First-principles data

Task: estimate the PBEsol result for NiAlF5 (C2/m) (+1.6% biaxial strain in the (001) plane, other dimensions held) (remark: doubtful).
Answer: strain-induced change in total energy 4.006 meV atom⁻¹